Compound & Space group & System & Method & Median photon energy of the optical transitions [eV] \\
\hline
Hf2ZrSnO8 & P-42m & - & r²SCAN & 9.078 \\
RbMgBiCl6 & P312 & at 3 GPa & PBEsol & 7.996 \\